crystal	system	method	remark	result
SiO2 on (110) silicon	Si dangling bond (backed by three Si, a centre of the Pb family) near the interface, 0.9 Å into the Si from interface 1, total charge 0, reaction: Si• + NH3 → Si-NH2 + H	RPBE	one path at one site in one model; the released atom ends up bonded, not free; an end point may not be fully relaxed; more than one step, with one saddle converged; not checked against measurements	energy of the transition state relative to the neutral dangling bond alone and NH3 in the gas 1.58 eV
Si(100)-(2×1), with one H on each dimer atom	reaction Si-H* + Ge2H6 → Si-GeH2(GeH3)* + H2, 1.18 nm² cell	r²SCAN+rVV10	not checked against measurements	reaction energy (from the separated reactants to the separated products, with the product in its lowest form found) -0.44 eV
polar orthorhombic (Pca21) Hf0.5Zr0.5O2 with Mg on 3.12% of the cation sites and compensating vacancies on 1.56% of the O sites	(111) film at +2% biaxial strain, one quasi-random Zr16Hf15MgO63 cell, uniform polarization reversal with the polar and spacer layers swapping roles	r²SCAN+rVV10	-	mean travel of the anions relative to the cations 0.502 Å; effective charge of an anion over its travel -1.95 e
hydroxylated monoclinic ZrO2(-111) surface with a bridging OH density of 4.5 nm⁻²	reaction OH* + MeSO3H → O3SMe* + H2O (surface group's replacement), surface cell area 1.33 nm²	ωB97M-V//r²SCAN+rVV10	not checked against measurements; no saddle was found; the barrier from the intact adsorbed state is unknown; the product isn't quite the equation's	overall barrier (largest rise from any state to a later one, desorption included) 0.16 eV